[DFT (LDA)] tin mercury selenide SnHgSe2 [P63mc, No. 186]: elastic stiffness coefficient c44 = 7.58 GPa, νH = 0.381
[hybrid DFT (HSE06)] AlB3P2As2 [P3m1, No. 156]: elastic stiffness coefficient c44 = 73.46 GPa, νH = 0.201, calculated Vickers hardness (empirical relation) = 14.06 GPa, polycrystalline longitudinal sound velocity = 8.017 km/s, transverse acoustic velocity vT in polycrystalline form = 4.905 km/s, Debye characteristic temperature from elastic data = 660.6 K
[HSE06+D3(BJ)] ZrPt2S5Se [P3m1, No. 156]: elastic stiffness coefficient c44 = 29.74 GPa, νH = 0.203
[PET-OMat-S (machine-learned potential)] strontium palladium silver phosphide Sr2PdAgP2 [P-6m2, No. 187]: elastic stiffness coefficient c44 = 26.92 GPa, νH = 0.300, polycrystalline longitudinal sound velocity = 4.311 km/s, transverse acoustic velocity vT in polycrystalline form = 2.303 km/s, Debye characteristic temperature from elastic data = 268.9 K